DFT results

r²SCAN+rVV10 gives the reaction Hf(OtBu)4 → Hf(OtBu)3* + OtBu* (Hf(OtBu)4 = tetrakis(tert-butoxo)hafnium) at a full inhibitor layer of pyridine (bound by pyridine → pyridine*; 2.5 per nm²), less one molecule per cell, on clean ruthenium (0001) surface (1.57 nm² surface unit cell) (remark: not checked against measurements) a reaction energy (from the separated reactants to the adsorbed products) of -0.95 eV.
HSE06-D3(BJ)//r²SCAN+rVV10 gives the reaction N-H* + MoCl5 → N-MoCl4* + HCl on NH2/NH-terminated amorphous Si3N4 (4.3 NH2/nm², 4.3 NH/nm²) (1.16 nm² surface unit cell) (remark: not checked against measurements; its edge-sharing tetrahedra may be unusually reactive; one patch of a glass that a learned potential made; the slab has a lower form) a reaction energy (from the separated reactants to the separated products) of -0.89 eV and a reaction energy (from the separated reactants to the separated products, with the surface annealed) of -1.24 eV.
rev-vdW-DF2 predicts that the reaction HCOOH* → CHOH* + O* on Rh(211) precovered with 1.7 hfac per nm² (1.78 nm² cell, hfac: hexafluoroacetylacetonate) (remark: not checked against measurements; the search may have missed a lower arrangement of the layer) has a reaction energy (each species adsorbed separately) of 0.12 eV.
rev-vdW-DF2 gives Al(CH3)3* dissociation to Al(CH3)2* + CH3* on Al3Ti(110)-Al (remark: this method puts whole depositions too far uphill) a reaction energy (each species adsorbed separately) of -0.08 eV.
ωB97M-V//r²SCAN+rVV10 gives the reaction O-H* + HfCp(NMe2)3 → O-Hf(C5H5)(NMe2)2* + HNMe2 (HfCp(NMe2)3 = (cyclopentadienyl)tris(dimethylamido)hafnium) at a full inhibitor layer of butyl(dimethylamino)dimethylsilane (bound by SiMe2(nBu)(NMe2) + H* → SiC6H15* + C2H7N; 2.1 per nm²), less one molecule per cell, on OH-terminated amorphous SiO2 (4.1 OH nm⁻²) (1.45 nm² surface unit cell) (remark: not checked against measurements; one patch of a glass that a learned potential made; the slab has a lower form) a reaction energy (from the separated reactants to the adsorbed products) of -2.31 eV and a reaction energy (from the separated reactants to the separated products) of -1.61 eV.
RPBE//rev-vdW-DF2 predicts that the reaction AlH(N(CH3)2)2* → AlH(N(CH3)2)* + N(CH3)2* on Al-terminated γ-TiAl(110) (remark: this method puts whole depositions too far uphill) has a reaction energy (each species adsorbed separately) of 0.35 eV.
rev-vdW-DF2 on r²SCAN+rVV10 geometries gives the reaction Hf-O + CH3OH → Hf-OCH3 + H-O of one molecule with one Hf-O bond in HfO2 in non-crystalline form (one scissile bond of 2.25 Å chosen for a low-energy product, 6 O around the attacked Hf, 3 Hf around the leaving O at 106° and 140° to the scissile bond) (remark: the same calculation in r2SCAN+rVV10 missed its lab check on reaction energies; a learned potential made the glass; other bonds change too; the search is unsure in glasses with a metal; the molecule splits at another bond first; the attacked bond doesn't fully break) a reaction energy (from the free gas and the empty glass, negative if favourable) of 0.01 eV.
optB88-vdW//rev-vdW-DF2 gives the reaction CH3CHO* + O* → CH2CHO* + OH* on Mo(110) (remark: not checked against measurements) a reaction energy (each species adsorbed separately) of 0.65 eV.
rev-vdW-DF2//r²SCAN+rVV10 predicts that the reaction [C4H9S]* + HfCp(NMe2)3 → NMe2* + [C4H9S]Hf(C5H5)(NMe2)2* (HfCp(NMe2)3 = (cyclopentadienyl)tris(dimethylamido)hafnium) at a full inhibitor layer of diethyl sulfide (bound by Et2S → C4H9S* + ½ H2; 2.7 per nm²), less one molecule per cell, on clean copper (111) surface (1.48 nm² surface unit cell) (remark: not checked against measurements) has a reaction energy (from the separated reactants to the adsorbed products) of 0.57 eV.
optB88-vdW//r²SCAN+rVV10 gives the reaction Ru(EtCp)2 → C14H17Ru* + H* (by C-H scission, on the surface's metal atoms; Ru(EtCp)2 = bis(ethylcyclopentadienyl)ruthenium) at a full inhibitor layer of hexamethyldisilazane (bound by SiMe3(NHSiMe3) → Si2C6H18N* + ½ H2; 1.7 per nm²), less one molecule per cell, on clean TiN (100) facet (1.78 nm² surface unit cell) (remark: not checked against measurements; its electronic state is in doubt; other bonds change too) a reaction energy (from the separated reactants to the adsorbed products) of -0.45 eV.
optB88-vdW//r²SCAN+rVV10 gives the reaction Si-H* + MoO2Cl2 → Si-(MoO2Cl2·H)* on Si(100)-(2×1) with H-Si-Si-H surface dimers (one H per dimer atom) (1.18 nm² surface unit cell) (remark: not checked against measurements) a reaction energy (from the separated reactants to the adsorbed products) of -0.65 eV.
rev-vdW-DF2 predicts that CH3CH* dissociation into CH3* and CH* on the Ni/Si-terminated NiSi(111) surface (remark: not checked against measurements) has a reaction energy (each species adsorbed separately) of -0.42 eV.
r²SCAN+rVV10//rev-vdW-DF2 gives dissociation of adsorbed CH2C(CH)NCH into CHC(CH)NCH* and H* on Si-terminated CoSi2(111) (remark: not checked against measurements) a reaction energy (each species adsorbed separately) of 0.37 eV.
rev-vdW-DF2 predicts that the reaction chain-C6* → 2 CCC* on Al/Sc-terminated Al3Sc(111) (chain-C6: a chain of bare carbon atoms) (remark: not checked against measurements) has a reaction energy (each species adsorbed separately) of -0.13 eV.
optB88-vdW//r²SCAN+rVV10 gives the reaction O-H* + MoO2Cl2 → O-MoO2Cl* + HCl at a full inhibitor layer of acetylacetone (enol) (bound by Hacac + OH* → C5H7O2* + H2O; 3.6 per nm²), less one molecule per cell, on OH-terminated amorphous Al2O3 (7.2 OH nm⁻²) (1.11 nm² surface unit cell) (remark: not checked against measurements; one patch of a glass that a learned potential made; the slab has a lower form) a reaction energy (from the separated reactants to the adsorbed products) of -1.03 eV and a reaction energy (from the separated reactants to the separated products) of -0.84 eV.
optB88-vdW//rev-vdW-DF2 predicts that SiHOH* dissociation to OH* + SiH* on Mo5Si3(110)-Si (remark: not checked against measurements) has a reaction energy (each species adsorbed separately) of 0.09 eV.